Calculated properties

Task: estimate the GGA-PBEsol result for a 10-µm-thick 3C-C drift layer doped to 1 × 10¹⁶ cm⁻³.
Answer: formation energy with respect to the binary compounds 0.0 meV per atom

Q: What does GGA-PBEsol give for BN (3C polytype, 3.3 µm layer, dopant conc. 7E+15 cm⁻³)?
A: The formation energy with respect to the binary compounds is 0.0 meV per atom.

Q: What does GGA-PBEsol give for InAs at +2% strain?
A: The formation energy with respect to the binary compounds is 0.0 meV per atom.

Q: What does GGA-PBEsol give for a 10 µm thick 2H-GaN layer with a doping concentration of 5 × 10¹⁵ cm⁻³?
A: The formation energy with respect to the binary compounds is 0.0 meV per atom.

Q: What does GGA-PBEsol give for 7 µm of 2H-SiC, doped to 2e15 cm⁻³?
A: The formation energy with respect to the binary compounds is 0.6 meV per atom.